Ru4NiRh3P4 (ruthenium nickel rhodium phosphide) in P-43m by HSEsol → shear modulus (Hill average) 68.28 GPa, Young's modulus (Hill average) 189.5 GPa, elastic constant C11 555.2 GPa, elastic constant C12 143.9 GPa, elastic constant C44 25.37 GPa, Poisson's ratio (Hill average) 0.388
Hf2Ta3VC6 (hafnium tantalum vanadium carbide) in P3m1 by PET-OMAD-S (machine-learned potential) → shear modulus (Hill average) 178.9 GPa, Young's modulus (Hill average) 442.5 GPa, elastic constant C11 505.9 GPa, elastic constant C12 148.4 GPa, elastic constant C13 185.3 GPa, elastic constant C33 467.9 GPa
AuIn3As2Te2 in P-4m2 by DFT (PBEsol) → shear modulus (Hill average) 18.64 GPa, Young's modulus (Hill average) 50.01 GPa, elastic constant C11 78.92 GPa, elastic constant C12 33.72 GPa, elastic constant C13 44.41 GPa, elastic constant C33 69.33 GPa
NiAuIn in Imma by SevenNet-0 (machine-learned potential) (remark: doubtful: it relaxed to a cell whose proportions differ from the given one's by over 8%) → shear modulus (Hill average) 33.38 GPa, Young's modulus (Hill average) 90.12 GPa, Poisson's ratio (Hill average) 0.350, longitudinal speed of sound in a polycrystal 3.603 km/s, transverse speed of sound in a polycrystal 1.732 km/s, elastic Debye temperature 219.5 K